Simulation summary

[r²SCAN molecular dynamics] Si0.5Ge0.5(100)-(2×1) with one H on each dimer atom, then H replaced by F at 1.6 per nm², recoil ejection of SiF from the surface, SiF launched outward along the surface normal as a whole with 7.872 eV, one trajectory, 1 Si-Si and 2 Si-Ge bonds to the substrate, Si 1.55 Å under the highest atom, 1.22 nm² surface cell, 0 K: magnetic moment within the SiF's atomic spheres (at 10.3 fs) = 0.00 μB, magnetic moment within the SiF's atomic spheres (at 19.3 fs) = 0.00 μB, magnetic moment within the SiF's atomic spheres (at 32.8 fs) = 0.00 μB, magnetic moment within the SiF's atomic spheres (at 47.8 fs) = 0.00 μB, magnetic moment within the SiF's atomic spheres (at 64.3 fs) = 0.00 μB, magnetic moment within the SiF's atomic spheres (at 83.8 fs) = 0.00 μB